compound & case & method & remark & result \\
\hline
β-phase Ga$_{2}$O$_{3}$ (C2/m) at a doping level of 1.6×10²¹ cm⁻³ (Ta substituting for 4.17% of the Ga atoms) & r2SCAN cell dimensions of the dopant-free crystal, periodic neutral dopants on 6-coordinate sites with O ligands, spin-orbit effects excluded & TASK on r²SCAN geometries & not checked against measurements; dopant states pin the Fermi level, so the carrier count is an estimate & electron–dopant scattering potential (rms matrix element × cell volume) for states 0.67 Å⁻¹ apart and 1.21 eV from the band edge 26 eV Å³ \\
crystalline silicon (Fd-3m) with 7.7×10²⁰ cm⁻³ of tellurium impurities occupying 1.56% of the lattice sites & neutral dopants in a periodic supercell, undoped r2SCAN lattice parameters, without SOC & HSE06 on r²SCAN geometries & not checked against measurements & electron–dopant scattering potential (rms matrix element × cell volume) for states 0.58 Å⁻¹ apart and 0.04 eV from the band edge 35 eV Å³ \\
4H-SiC (P63mc) with Sb on 2.08% of the Si sites (1.0×10²¹ cm⁻³) & periodic array of neutral dopants, site beside 4 C (hexagonal), at the undoped r2SCAN lattice, site symmetry 3m, no spin-orbit coupling & DFT-r2SCAN & not checked against measurements; another form is close in energy, and other methods may prefer it & electron–dopant scattering potential (rms matrix element × cell volume) for states 1.18 Å⁻¹ apart and 0.00 eV from the band edge 15 eV Å³ \\
As-substituted Si (Fd-3m, dopant site fraction 3.12%, dopant density 1.5×10²¹ cm⁻³) & neutral dopants in a periodic supercell, undoped r2SCAN lattice parameters, without SOC & HSE06 on r²SCAN geometries & not checked against measurements & electron–dopant scattering potential (rms matrix element × cell volume) for states 1.15 Å⁻¹ apart and 0.13 eV from the band edge 38 eV Å³ \\
zinc-blende SiC (3C, F-43m) with 3.7% N substitution on the C sublattice (1.8×10²¹ dopants/cm³) & neutral dopants in a periodic supercell, undoped r2SCAN lattice parameters, without SOC & DFT-r2SCAN & not checked against measurements & electron–dopant scattering potential (rms matrix element × cell volume) for states 0.96 Å⁻¹ apart and 0.89 eV from the band edge 28 eV Å³ \\
Si$_{3}$Ge (space group P-4m2) in which As replaces 6.25% of the Ge atoms (7.5×10²⁰ cm⁻³) & non-SOC calculation, ordered alloy host at its undoped r2SCAN lattice constants, periodic neutral impurity array & HSE06 on r²SCAN geometries & not checked against measurements & electron–dopant scattering potential (rms matrix element × cell volume) for states 0.57 Å⁻¹ apart and 0.21 eV from the band edge 27 eV Å³ \\
InGaZnO4 (R3m) with W on 6.25% of the In sites (7.7×10²⁰ cm⁻³) & crystal with Ga and Zn in separate layers, periodic array of neutral dopants, at the undoped r2SCAN lattice, site symmetry 3m, no spin-orbit coupling & LAK on r²SCAN geometries & not checked against measurements; its carriers are neither clearly free nor bound & electron–dopant scattering potential (rms matrix element × cell volume) for states 0.60 Å⁻¹ apart and 1.09 eV from the band edge 51 eV Å³ \\
3C-SiC (F-43m) at a substitutional Ge doping level of 4.5×10²⁰/cm³ (0.926% of C sites) & neutral dopants in a periodic supercell, undoped r2SCAN lattice parameters, without SOC & DFT-r2SCAN & not checked against measurements & electron–dopant scattering potential (rms matrix element × cell volume) for states 1.44 Å⁻¹ apart and 0.00 eV from the band edge 59 eV Å³ \\
heavily doped SiGe (F-43m) with 1.56% substitution of Si by Sn ([Sn] = 3.7×10²⁰ cm⁻³) & non-SOC calculation, ordered alloy host at its undoped r2SCAN lattice constants, periodic neutral impurity array & TASK on r²SCAN geometries & not checked against measurements & electron–dopant scattering potential (rms matrix element × cell volume) for states 0.57 Å⁻¹ apart and 0.04 eV from the band edge 32 eV Å³ \\
GaAs (F-43m) with 6.25% of the Ga atoms replaced by B (1.4×10²¹ cm⁻³) & neutral dopants in a periodic supercell, undoped r2SCAN lattice parameters, without SOC & HSE06 on r²SCAN geometries & not checked against measurements & electron–dopant scattering potential (rms matrix element × cell volume) for states 1.11 Å⁻¹ apart and 0.41 eV from the band edge 31 eV Å³ \\
SiGe (F-43m) with Sb on 1.56% of the Ge sites (3.7×10²⁰ cm⁻³) & ordered alloy, periodic array of neutral dopants, at the undoped r2SCAN lattice, no spin-orbit coupling & LAK on r²SCAN geometries & not checked against measurements & electron–dopant scattering potential (rms matrix element × cell volume) for states 0.57 Å⁻¹ apart and 0.04 eV from the band edge 6 eV Å³ \\
GaN (P63mc) with Te on 2.78% of the N sites (1.2×10²¹ cm⁻³) & periodic array of neutral dopants, at the undoped r2SCAN lattice, no spin-orbit coupling & DFT-r2SCAN & not checked against measurements & electron–dopant scattering potential (rms matrix element × cell volume) for states 0.61 Å⁻¹ apart and 1.21 eV from the band edge 90 eV Å³ \\
InGaZnO4 (R3m) with Si on 11.1% of the Zn sites (1.4×10²¹ cm⁻³) & crystal with Ga and Zn in separate layers, periodic array of neutral dopants, at the undoped r2SCAN lattice, no spin-orbit coupling & DFT-r2SCAN & not checked against measurements & electron–dopant scattering potential (rms matrix element × cell volume) for states 0.73 Å⁻¹ apart and 1.51 eV from the band edge 14 eV Å³ \\
In2O3 (Ia-3) with Nb on 3.12% of the In sites (9.5×10²⁰ cm⁻³) & periodic array of neutral dopants, site beside 6 O, at the undoped r2SCAN lattice, site symmetry 2, no spin-orbit coupling & DFT-r2SCAN & not checked against measurements; another form is close in energy, and other methods may prefer it & electron–dopant scattering potential (rms matrix element × cell volume) for states 0.62 Å⁻¹ apart and 1.21 eV from the band edge 37 eV Å³ \\
4H-SiC (space group P6₃mc) in which Ge replaces 2.08% of the C atoms (1.0×10²¹ cm⁻³) & dopants: neutral and periodic, site: quasi-cubic, neighbors: 4 Si, lattice: undoped r2SCAN, site symmetry: 3m, SOC: off & HSE06 on r²SCAN geometries & not checked against measurements; another form is close in energy, and other methods may prefer it & electron–dopant scattering potential (rms matrix element × cell volume) for states 1.18 Å⁻¹ apart and 0.00 eV from the band edge 39 eV Å³ \\
Si$_{3}$Ge (space group P-4m2) in which Te replaces 6.25% of the Ge atoms (7.5×10²⁰ cm⁻³) & non-SOC calculation, ordered alloy host at its undoped r2SCAN lattice constants, periodic neutral impurity array & TASK on r²SCAN geometries & not checked against measurements & electron–dopant scattering potential (rms matrix element × cell volume) for states 0.57 Å⁻¹ apart and 0.21 eV from the band edge 67 eV Å³ \\
3C-SiC (F-43m) at a substitutional Te doping level of 7.6×10²⁰/cm³ (1.56% of C sites) & neutral dopants in a periodic supercell, undoped r2SCAN lattice parameters, without SOC & TASK on r²SCAN geometries & not checked against measurements & electron–dopant scattering potential (rms matrix element × cell volume) for states 1.44 Å⁻¹ apart and 0.00 eV from the band edge 240 eV Å³ \\
InP (F-43m) with Se on 6.25% of the P sites (1.2×10²¹ cm⁻³) & periodic array of neutral dopants, at the undoped r2SCAN+rVV10 lattice, no spin-orbit coupling & DFT-r2SCAN & not checked against measurements & electron–dopant scattering potential (rms matrix element × cell volume) for states 1.07 Å⁻¹ apart and 0.81 eV from the band edge 42 eV Å³ \\
In-site-doped In$_{2}$O$_{3}$ (Ia-3) with [Sn]/([Sn] + [In]) = 1.56% (4.8×10²⁰ cm⁻³) & neutral impurity under periodic boundary conditions, site surrounded by 6 O, site-symmetry group -3, cell held at the undoped r2SCAN lattice, without spin-orbit coupling & DFT-r2SCAN & not checked against measurements; another form is close in energy, and other methods may prefer it & electron–dopant scattering potential (rms matrix element × cell volume) for states 0.54 Å⁻¹ apart and 0.99 eV from the band edge 46 eV Å³ \\
Nb-doped ZnO (P63mc, 2.78% of Zn sites substituted, 1.2×10²¹ cm⁻³) & periodic array of neutral dopants, at the undoped r2SCAN lattice, site symmetry m, no spin-orbit coupling & HSE06 on r²SCAN geometries & not checked against measurements; another form is close in energy, and other methods may prefer it & electron–dopant scattering potential (rms matrix element × cell volume) for states 0.60 Å⁻¹ apart and 1.05 eV from the band edge 30 eV Å³ \\
GaAs (F-43m) with Bi on 3.12% of the As sites (6.9×10²⁰ cm⁻³) & periodic array of neutral dopants, at the undoped r2SCAN lattice, no spin-orbit coupling & DFT-r2SCAN & not checked against measurements & electron–dopant scattering potential (rms matrix element × cell volume) for states 0.96 Å⁻¹ apart and 0.42 eV from the band edge 47 eV Å³ \\
Si$_{3}$Ge (space group P-4m2) in which Sn replaces 6.25% of the Ge atoms (7.5×10²⁰ cm⁻³) & non-SOC calculation, ordered alloy host at its undoped r2SCAN lattice constants, periodic neutral impurity array & HSE06 on r²SCAN geometries & not checked against measurements & electron–dopant scattering potential (rms matrix element × cell volume) for states 0.57 Å⁻¹ apart and 0.21 eV from the band edge 5 eV Å³ \\
Be-doped ZnO (P63mc, 2.78% of Zn sites substituted, 1.2×10²¹ cm⁻³) & neutral dopants in a periodic supercell, undoped r2SCAN lattice parameters, without SOC & TASK on r²SCAN geometries & not checked against measurements & electron–dopant scattering potential (rms matrix element × cell volume) for states 0.60 Å⁻¹ apart and 1.05 eV from the band edge 43 eV Å³ \\
zinc-blende SiC (3C, F-43m) with 3.7% Sn substitution on the C sublattice (1.8×10²¹ dopants/cm³) & neutral dopants in a periodic supercell, undoped r2SCAN lattice parameters, without SOC & HSE06 on r²SCAN geometries & not checked against measurements & electron–dopant scattering potential (rms matrix element × cell volume) for states 0.96 Å⁻¹ apart and 0.89 eV from the band edge 98 eV Å³ \\
ZnO (P63mc) with H on 2.08% of the O sites (8.8×10²⁰ cm⁻³) & periodic array of neutral dopants, at the undoped r2SCAN lattice, site symmetry 3m, no spin-orbit coupling & HSE06 on r²SCAN geometries & not checked against measurements; another form is close in energy, and other methods may prefer it & electron–dopant scattering potential (rms matrix element × cell volume) for states 0.60 Å⁻¹ apart and 1.05 eV from the band edge 170 eV Å³ \\
F-doped InGaZnO$_{4}$ (R3m, 6.25% of O sites substituted, 3.1×10²¹ cm⁻³) & crystal with Ga and Zn in separate layers, periodic array of neutral dopants, site beside 1 Ga and 3 Zn, at the undoped r2SCAN lattice, site symmetry 3m, no spin-orbit coupling & DFT-r2SCAN & not checked against measurements; another form is close in energy, and other methods may prefer it & electron–dopant scattering potential (rms matrix element × cell volume) for states 1.12 Å⁻¹ apart and 2.69 eV from the band edge 27 eV Å³ \\
Hf-doped ZnO (P63mc, 2.08% of Zn sites substituted, 8.8×10²⁰ cm⁻³) & neutral dopants in a periodic supercell, undoped r2SCAN lattice parameters, without SOC & LAK on r²SCAN geometries & not checked against measurements & electron–dopant scattering potential (rms matrix element × cell volume) for states 0.60 Å⁻¹ apart and 1.05 eV from the band edge 22 eV Å³ \\
β-phase Ga$_{2}$O$_{3}$ (C2/m) at a doping level of 3.2×10²¹ cm⁻³ (Si substituting for 8.33% of the Ga atoms) & r2SCAN cell dimensions of the dopant-free crystal, periodic neutral dopants on 4-coordinate sites with O ligands, spin-orbit effects excluded & TASK on r²SCAN geometries & not checked against measurements & electron–dopant scattering potential (rms matrix element × cell volume) for states 0.87 Å⁻¹ apart and 1.74 eV from the band edge 9 eV Å³ \\
monoclinic β-Ga$_{2}$O$_{3}$ (C2/m) with 2.5% of the Ga atoms replaced by Hf (9.5×10²⁰ cm⁻³) & r2SCAN cell dimensions of the dopant-free crystal, periodic neutral dopants on 6-coordinate sites with O ligands, spin-orbit effects excluded & LAK on r²SCAN geometries & not checked against measurements & electron–dopant scattering potential (rms matrix element × cell volume) for states 0.67 Å⁻¹ apart and 1.19 eV from the band edge 15 eV Å³ \\
InGaZnO4 (R3m) with Hf on 4% of the Ga sites (4.9×10²⁰ cm⁻³) & crystal with Ga and Zn in separate layers, periodic array of neutral dopants, at the undoped r2SCAN lattice, no spin-orbit coupling & DFT-r2SCAN & not checked against measurements & electron–dopant scattering potential (rms matrix element × cell volume) for states 0.50 Å⁻¹ apart and 0.80 eV from the band edge 8 eV Å³ \\
heavily doped InAs (F-43m) with 3.12% substitution of In by Tl ([Tl] = 5.6×10²⁰ cm⁻³) & regular array of uncharged dopant atoms, r2SCAN+rVV10-optimized cell of the undoped host, spin-orbit effects omitted & HSE06 on r²SCAN geometries & not checked against measurements & electron–dopant scattering potential (rms matrix element × cell volume) for states 0.90 Å⁻¹ apart and 1.27 eV from the band edge 54 eV Å³ \\
InAs (F-43m) with 6.25% of the In atoms replaced by Si (1.1×10²¹ cm⁻³) & regular array of uncharged dopant atoms, r2SCAN+rVV10-optimized cell of the undoped host, spin-orbit effects omitted & DFT-r2SCAN & not checked against measurements & electron–dopant scattering potential (rms matrix element × cell volume) for states 1.03 Å⁻¹ apart and 1.19 eV from the band edge 56 eV Å³ \\